Relaxed structures from a DFT study of an ordered monolayer of the carboxylic acid C7HF5O2 (R-COOH → RCOO* + ½ H2, R = pentafluorophenyl) on bare RuAl(110)

They can include metastable forms, forms that only their symmetry keeps from distorting, and reference structures, such as a clean host or a free molecule. Many lattices were held, and may come from another functional. Learned potentials proposed many of the starting structures, and made any amorphous part.

A slab (16 Al, 14 C, 10 F, 4 O and 16 Ru atoms), relaxed in rev-vdW-DF2 with the first 16 atoms held:
60
Lattice="-5.9535 4.2098 0 -5.9535 -4.2098 0 0 0 30" pbc="T T F"
Ru -5.954 -2.105 1
Ru -2.977 -2.105 1
Al -10.419 0 1
Al -7.442 0 1
Al -4.465 0 1
Al -1.488 0 1
Ru -5.954 2.105 1
Ru -2.977 2.105 1
Al -7.442 -2.105 3.105
Al -4.465 -2.105 3.105
Ru -8.93 0 3.105
Ru -5.954 0 3.105
Ru -2.977 0 3.105
Ru 0 0 3.105
Al -7.442 2.105 3.105
Al -4.465 2.105 3.105
Ru -8.911 -2.112 5.232
Ru -5.971 -2.106 5.226
Al -10.433 0 5.174
Al -7.416 0 5.21
Al -4.481 0 5.173
Al -1.463 -0.001 5.209
Ru -8.911 2.098 5.232
Ru -5.971 2.104 5.226
Ru -8.957 0.021 7.221
Ru -3.006 0.017 7.219
Al -4.49 -2.101 7.294
Al -4.491 2.109 7.292
Ru -5.942 -4.191 7.365
Ru -5.942 0.022 7.367
Al -7.447 -2.1 7.461
Al -7.45 2.113 7.482
O -7.715 -1.751 9.304
O -7.701 2.456 9.337
O -6.173 -0.112 9.478
O -0.21 -0.104 9.476
C -7.055 -0.872 9.983
C -7.037 3.346 9.996
F -3.59 -1.693 11.176
F -3.492 2.218 11.177
C -7.4 -0.74 11.419
C -1.412 -0.704 11.434
C -8.574 -1.316 11.948
F -11.22 0.34 11.943
F -5.461 0.581 11.922
C -2.65 -1.13 11.957
C -0.528 -0.087 12.339
C -6.6 -0.013 12.322
C -8.915 -1.189 13.292
C -2.981 -0.957 13.298
C -6.932 0.119 13.668
C -0.847 0.092 13.682
F -4.176 -1.374 13.764
F -4.094 2.459 13.761
C -8.094 -0.474 14.159
C -2.081 -0.34 14.165
F -5.923 -3.534 14.521
F -6.14 0.815 14.505
F -8.42 -0.355 15.454
F -2.402 -0.156 15.454

A slab (16 Al, 14 C, 10 F, 4 O and 16 Ru atoms), relaxed in rev-vdW-DF2 with the first 16 atoms held:
60
Lattice="-5.9535 4.2098 0 -5.9535 -4.2098 0 0 0 30" pbc="T T F"
Ru -5.954 -2.105 1
Ru -2.977 -2.105 1
Al -10.419 0 1
Al -7.442 0 1
Al -4.465 0 1
Al -1.488 0 1
Ru -5.954 2.105 1
Ru -2.977 2.105 1
Al -7.442 -2.105 3.105
Al -4.465 -2.105 3.105
Ru -8.93 0 3.105
Ru -5.954 0 3.105
Ru -2.977 0 3.105
Ru 0 0 3.105
Al -7.442 2.105 3.105
Al -4.465 2.105 3.105
Ru -8.909 -2.113 5.242
Ru -5.97 -2.096 5.236
Ru -2.987 -2.101 5.208
Al -10.434 0.004 5.209
Al -7.435 0.009 5.206
Al -4.456 0.003 5.181
Al -1.475 -0.004 5.238
Ru -5.946 2.104 5.198
Al -4.495 -2.141 7.312
Ru -8.928 0.045 7.285
Ru -5.919 0.036 7.34
Al -7.431 2.078 7.251
Al -4.464 2.115 7.285
Al -7.448 -2.095 7.389
Ru -2.961 -0.051 7.354
Ru -0.046 -0.024 7.437
O -7.986 -1.383 9.112
O -6.183 -0.065 9.437
O -2.708 -0.018 9.417
O -0.432 0 9.525
C -7.238 -0.616 9.867
C -1.599 -0.022 10.048
F -3.712 2.477 11.02
C -7.676 -0.398 11.26
F -3.866 -1.089 11.483
C -1.712 -0.027 11.534
F -5.518 -3.215 11.848
C -8.854 -0.979 11.779
F -5.822 1.049 11.759
C -2.879 -0.489 12.173
C -6.936 0.411 12.152
C -6.669 -3.695 12.364
C -9.241 -0.801 13.104
C -3.061 -0.374 13.548
C -7.324 0.602 13.475
F -4.409 2.824 13.568
C -6.833 -3.584 13.742
C -8.479 -0.008 13.959
F -4.199 -0.816 14.121
C -2.059 0.187 14.339
F -6.597 1.385 14.296
F -5.858 -3.048 14.502
F -8.858 0.174 15.231
F -2.225 0.292 15.666

A slab (16 Al, 14 C, 10 F, 4 O and 16 Ru atoms), relaxed in rev-vdW-DF2 with the first 16 atoms held:
60
Lattice="2.9768 8.4196 0 -5.9535 0 0 0 0 30" pbc="T T F"
Al -4.465 0 1
Al -1.488 0 1
Ru -2.977 2.105 1
Ru 0 2.105 1
Al -1.488 4.21 1
Al 1.488 4.21 1
Ru -2.977 6.315 1
Ru 0 6.315 1
Ru -2.977 0 3.105
Ru 0 0 3.105
Al -4.465 2.105 3.105
Al -1.488 2.105 3.105
Ru -2.977 4.21 3.105
Ru 0 4.21 3.105
Al -1.488 6.315 3.105
Al 1.488 6.315 3.105
Al -1.486 0.004 5.183
Ru -2.994 2.1 5.235
Al -4.44 4.21 5.23
Al -1.521 4.196 5.214
Ru -2.969 6.314 5.197
Ru -0.006 6.296 5.205
Al -1.475 8.414 5.209
Ru 0.02 2.123 5.251
Al -1.518 2.151 7.299
Ru 0.021 4.241 7.318
Al -1.506 6.296 7.309
Al 1.501 6.345 7.251
Ru -2.981 8.393 7.263
Ru 0.024 8.378 7.349
Al -4.46 2.079 7.444
Ru -3.041 4.226 7.431
O -4.811 1.561 9.256
O 0.229 4.346 9.385
O -3.123 0.076 9.457
O -3.448 4.34 9.528
C -4.057 0.771 9.958
C 1.332 4.389 10.028
F -0.513 1.765 11.229
F -0.933 5.639 11.324
C -4.322 0.686 11.411
C 1.181 4.5 11.508
F -2.699 3.381 11.949
F 0.751 8.014 11.874
C -5.506 1.197 11.981
C 0.018 5.052 12.078
C -3.395 0.113 12.305
C -3.822 3.979 12.401
C 0.211 1.148 13.352
C -0.195 5.056 13.452
C -3.619 0.065 13.676
C -4.024 3.978 13.78
F -0.92 1.677 13.862
F -1.327 5.593 13.958
C -4.8 0.58 14.207
C 0.76 4.518 14.311
F 0.277 7.936 14.496
F -3.119 3.408 14.604
F -5.023 0.543 15.528
F 0.552 4.508 15.636

A slab (20 Al, 14 C, 10 F, 4 O and 20 Ru atoms), relaxed in rev-vdW-DF2 with the first 20 atoms held:
68
Lattice="2.9768 8.4196 0 -5.9535 4.2098 0 0 0 30" pbc="T T F"
Ru -2.977 2.105 1
Ru 0 2.105 1
Al -4.465 4.21 1
Al -1.488 4.21 1
Al 1.488 4.21 1
Ru -2.977 6.315 1
Ru 0 6.315 1
Al -1.488 8.42 1
Al 1.488 8.42 1
Ru -2.977 10.524 1
Ru 0 0 3.105
Al -1.488 2.105 3.105
Ru -2.977 4.21 3.105
Ru 0 4.21 3.105
Al -4.465 6.315 3.105
Al -1.488 6.315 3.105
Al 1.488 6.315 3.105
Ru -2.977 8.42 3.105
Ru 0 8.42 3.105
Al -1.488 10.524 3.105
Ru -0.002 2.112 5.209
Al -4.47 4.2 5.175
Al -1.479 4.2 5.198
Ru -2.993 6.311 5.187
Ru 0.024 6.311 5.215
Al -1.509 8.408 5.208
Al 1.5 8.416 5.157
Ru -0.021 10.507 5.24
Al -4.462 8.409 5.266
Ru -2.97 10.517 5.265
Ru -0.019 0.084 7.25
Al -1.488 6.308 7.229
Ru 0.07 8.432 7.238
Al -1.512 2.164 7.307
Ru -3.015 4.268 7.253
Al -4.467 6.366 7.331
Ru -0.045 4.188 7.399
Al 1.512 6.258 7.382
Ru -2.9 8.358 7.404
Al -1.488 10.543 7.457
O 1.114 6.642 9.207
O -1.567 10.57 9.346
O -0.12 4.768 9.428
O -2.833 8.71 9.493
C 0.373 5.832 9.906
C -2.255 9.712 10.019
F 0.96 8.437 11.075
C 0.041 6.216 11.296
F -4.48 3.751 11.386
C -2.417 9.941 11.475
F -0.972 4.088 11.781
C 0.351 7.49 11.818
F -3.374 7.761 11.85
C -2.065 11.167 12.082
C -0.633 5.328 12.166
C -3.016 8.976 12.312
C 0.024 7.852 13.122
C -2.31 11.418 13.431
C -0.967 5.683 13.472
F 0.329 9.084 13.581
C -3.272 9.22 13.658
F -4.943 4.18 13.975
C -0.635 6.948 13.954
C -2.923 10.447 14.221
F -1.608 4.811 14.269
F -3.856 8.273 14.42
F -0.955 7.303 15.209
F -3.18 10.69 15.515

A slab (20 Al, 14 C, 10 F, 4 O and 20 Ru atoms), relaxed in rev-vdW-DF2 with the first 20 atoms held:
68
Lattice="-8.9303 8.4196 0 -2.9768 -4.2098 0 0 0 30" pbc="T T F"
Ru -2.977 -2.105 1
Al -4.465 0 1
Al -1.488 0 1
Ru -8.93 2.105 1
Ru -5.954 2.105 1
Ru -2.977 2.105 1
Al -10.419 4.21 1
Al -7.442 4.21 1
Al -4.465 4.21 1
Ru -8.93 6.315 1
Al -4.465 -2.105 3.105
Al -1.488 -2.105 3.105
Ru -5.954 0 3.105
Ru -2.977 0 3.105
Ru 0 0 3.105
Al -7.442 2.105 3.105
Al -4.465 2.105 3.105
Ru -8.93 4.21 3.105
Ru -5.954 4.21 3.105
Al -7.442 6.315 3.105
Ru -2.976 -2.093 5.214
Al -7.432 -0.002 5.191
Al -4.484 -0.008 5.239
Al -1.484 0.003 5.226
Ru -8.949 2.11 5.249
Ru -5.963 2.094 5.207
Ru -2.99 2.094 5.208
Al -10.43 4.231 5.191
Al -7.433 4.203 5.16
Ru -8.896 6.323 5.242
Ru -8.882 4.229 7.226
Al -4.499 -2.172 7.274
Al -1.469 -2.063 7.299
Al -7.424 2.087 7.345
Al -4.47 2.129 7.293
Ru -5.963 4.202 7.25
Ru -5.943 -0.007 7.417
Ru -3.046 -0.026 7.378
Ru -11.854 4.256 7.368
Al -7.417 6.33 7.566
O -5.585 -0.055 9.486
O -3.31 -0.145 9.474
O -7.479 6.468 9.461
O -8.807 8.299 9.476
C -4.447 -0.148 10.058
C -8.151 7.388 10.064
C -4.46 -0.288 11.541
C -8.153 7.373 11.548
F -3.745 3.096 11.58
F -8.149 4.978 11.632
F -2.223 -2.864 11.68
F -2.198 0.49 11.772
C -5.601 -0.74 12.23
C -3.336 0.018 12.327
C -11.165 4.351 12.293
C -8.127 6.169 12.269
C -5.619 -0.876 13.616
C -3.343 -0.113 13.711
C -11.167 4.344 13.683
C -8.141 6.146 13.66
F -3.751 2.879 14.239
F -8.149 4.97 14.322
F -2.248 -2.912 14.371
C -4.486 -0.564 14.364
F -2.246 0.212 14.431
C -8.172 7.343 14.373
F -4.497 -0.699 15.698
F -8.194 7.331 15.713

A slab (20 Al, 14 C, 10 F, 4 O and 20 Ru atoms), relaxed in rev-vdW-DF2 with the first 20 atoms held:
68
Lattice="2.9768 8.4196 0 -5.9535 4.2098 0 0 0 30" pbc="T T F"
Ru -2.977 2.105 1
Ru 0 2.105 1
Al -4.465 4.21 1
Al -1.488 4.21 1
Al 1.488 4.21 1
Ru -2.977 6.315 1
Ru 0 6.315 1
Al -1.488 8.42 1
Al 1.488 8.42 1
Ru -2.977 10.524 1
Ru 0 0 3.105
Al -1.488 2.105 3.105
Ru -2.977 4.21 3.105
Ru 0 4.21 3.105
Al -4.465 6.315 3.105
Al -1.488 6.315 3.105
Al 1.488 6.315 3.105
Ru -2.977 8.42 3.105
Ru 0 8.42 3.105
Al -1.488 10.524 3.105
Ru -2.964 2.121 5.234
Ru 0 2.105 5.234
Al -4.476 4.208 5.242
Al -1.477 4.211 5.243
Al 1.489 4.21 5.193
Ru -2.99 6.298 5.233
Ru 0.005 6.308 5.193
Al -1.488 8.42 5.171
Al 1.489 8.42 5.194
Ru -2.981 10.531 5.193
Al -1.495 2.075 7.348
Ru -2.977 4.21 7.346
Al -4.459 6.345 7.346
Al -1.473 6.314 7.278
Al 1.489 6.315 7.314
Ru -0.034 8.385 7.271
Ru -2.943 8.455 7.27
Al -1.504 10.525 7.279
Ru 0.034 4.249 7.377
Ru 2.944 8.38 7.38
O -2.033 2.667 9.117
O -3.92 5.756 9.115
O -0.18 3.908 9.453
O -5.774 4.516 9.458
C -1.183 3.28 9.902
C -4.774 5.153 9.903
F -2.489 6.48 11.141
F -0.497 10.396 11.153
C -1.408 3.208 11.358
C -4.555 5.251 11.359
C -2.521 2.539 11.919
F 0.598 4.446 11.859
C -3.446 5.931 11.912
F 2.365 8.236 11.875
C -0.503 3.793 12.273
C -5.467 4.688 12.282
C -2.706 2.444 13.295
C -3.267 6.056 13.287
C -0.683 3.704 13.65
C -5.296 4.809 13.658
F -2.189 6.699 13.775
F -0.81 10.231 13.79
C -1.786 3.025 14.167
C -4.194 5.497 14.166
F 0.215 4.254 14.489
F 2.728 8.493 14.504
F -1.965 2.939 15.493
F -4.024 5.612 15.491

A slab (12 Al, 7 C, 5 F, 2 O and 12 Ru atoms), relaxed in rev-vdW-DF2 with the first 12 atoms held:
38
Lattice="-5.9535 4.2098 0 -2.9768 -4.2098 0 0 0 30" pbc="T T F"
Ru -2.977 -2.105 1
Al -7.442 0 1
Al -4.465 0 1
Al -1.488 0 1
Ru -5.954 2.105 1
Ru -2.977 2.105 1
Al -4.465 -2.105 3.105
Al -1.488 -2.105 3.105
Ru -5.954 0 3.105
Ru -2.977 0 3.105
Ru 0 0 3.105
Al -4.465 2.105 3.105
Ru -5.94 -2.103 5.228
Al -7.428 0.003 5.167
Al -4.476 0.008 5.248
Al -1.51 -0.004 5.18
Ru -5.956 2.102 5.202
Ru -2.992 -2.111 5.252
Ru -5.952 4.144 7.234
Al -7.437 2.077 7.326
Al -4.438 2.129 7.291
Al -4.492 -2.185 7.381
Ru -5.968 0.044 7.401
Ru -3.012 0.025 7.368
O -3.553 -1.483 8.906
C -3.989 -0.277 9.388
O -5.274 -0.024 9.351
C -3.142 0.375 10.417
F -4.528 2.325 10.364
F -1.609 -1.472 10.644
C -3.464 1.67 10.874
C -1.986 -0.215 10.97
C -5.659 -1.862 11.803
C -1.184 0.457 11.887
F -5.991 -0.623 12.21
C -4.507 -2.467 12.304
F -6.044 4.074 12.399
F -3.736 -1.817 13.195

A slab (12 Al, 7 C, 5 F, 2 O and 12 Ru atoms), relaxed in rev-vdW-DF2 with the first 12 atoms held:
38
Lattice="-5.9535 4.2098 0 -2.9768 -4.2098 0 0 0 30" pbc="T T F"
Ru -2.977 -2.105 1
Al -7.442 0 1
Al -4.465 0 1
Al -1.488 0 1
Ru -5.954 2.105 1
Ru -2.977 2.105 1
Al -4.465 -2.105 3.105
Al -1.488 -2.105 3.105
Ru -5.954 0 3.105
Ru -2.977 0 3.105
Ru 0 0 3.105
Al -4.465 2.105 3.105
Al -7.433 0.01 5.166
Al -4.472 -0.006 5.187
Al -1.484 0.02 5.244
Ru -5.961 2.127 5.212
Ru -2.981 2.091 5.199
Ru -2.97 -2.098 5.263
Ru -5.977 -0.023 7.226
Al -4.584 -2.192 7.336
Al -1.375 -1.908 7.327
Ru -3.089 -0.034 7.321
Al -4.48 2.075 7.276
Ru -8.781 0.049 7.409
O -7.782 1.34 8.894
O -3.82 -1.732 8.996
C -3.14 -2.898 9.216
F -2.861 1.082 10.168
C -3.534 -3.779 10.346
F -7.247 -0.371 10.752
C -1.903 0.321 10.75
C -5.596 3.793 11.009
C -2.33 -0.606 11.695
F -3.633 -0.697 12.023
C -6.007 2.859 11.956
C -1.401 -1.456 12.295
F -5.102 2.068 12.563
F -1.802 -2.36 13.208

A slab (12 Al, 7 C, 5 F, 2 O and 12 Ru atoms), relaxed in rev-vdW-DF2 with the first 12 atoms held:
38
Lattice="-5.9535 4.2098 0 -2.9768 -4.2098 0 0 0 30" pbc="T T F"
Ru -2.977 -2.105 1
Al -7.442 0 1
Al -4.465 0 1
Al -1.488 0 1
Ru -5.954 2.105 1
Ru -2.977 2.105 1
Al -4.465 -2.105 3.105
Al -1.488 -2.105 3.105
Ru -5.954 0 3.105
Ru -2.977 0 3.105
Ru 0 0 3.105
Al -4.465 2.105 3.105
Ru -2.978 -2.104 5.213
Al -4.487 -0.004 5.195
Al -1.468 0.004 5.194
Ru -5.954 2.104 5.206
Ru -2.976 2.104 5.213
Al -7.443 0 5.266
Al -4.464 -2.102 7.331
Al -1.475 -2.073 7.283
Ru -2.975 0.002 7.255
Al -4.481 2.072 7.283
Ru -8.91 0.009 7.439
Ru -5.977 -0.009 7.44
O -8.581 0.015 9.514
O -6.308 -0.029 9.516
C -7.445 -0.012 10.097
C -7.449 -0.027 11.585
F -0.783 -0.833 11.712
F -5.188 0.781 11.737
C -6.316 0.344 12.334
C -5.608 3.798 12.321
C -6.309 0.325 13.725
C -5.617 3.782 13.713
F -0.768 -0.824 14.379
C -7.452 -0.062 14.422
F -5.206 0.706 14.403
F -7.453 -0.081 15.763
